When WMoSe2S2 [P-6m2] is calculated with HSE06+D3, the cell volume per atom is 18 Å^3/atom. We ran r2SCANh on ThWO5 (thorium tungsten oxide) [P-1] and found that its calculated Eg^dir is 4.52 eV, its bandgap calculated with spin–orbit coupling (SOC) is 4.32 eV, its density is 8.70 g/cm^3 and its E_hull (compound itself excluded from the hull) is 38 meV atom⁻¹. We ran phonons at Γ and the response to a field (r2SCAN+U) on WO3 (tungstia) [P2_1/c] (temperature: 900, bands: hse06, carriers: electrons, doping: 19) and found that its static permittivity entered in the AMSET transport calculation is 40.7 and its ħω_po is 85 meV. When Mo2Mn3Ge3 (molybdenum manganese germanide) [P6_3/mcm] is calculated with r2SCAN, the cell volume per atom is 15 Å^3/atom. We ran r2SCAN on ScCoC2 (scandium cobalt carbide) [P4/nmm] and found that its shear modulus is 114.7 GPa and its tensile modulus is 292 GPa. When La2Ti3O9 [C2/m] is calculated with r2SCANh, of the electrons alone, at long wavelengths, the double refraction is 0.012 and the optical refractive index is 2.325. We ran HSE06 on YMg2SbO6 [C2/m] and found that its calculated band gap Eg is 5.2 eV. When PdP3 (palladium triphosphide) [Im-3] (spin-orbit: if heavy) is calculated with r2SCAN with the coupling to phonons, the Sommerfeld coefficient γ (r2SCAN, SOC-corrected where applicable) is 8.43 mJ/(mol K²).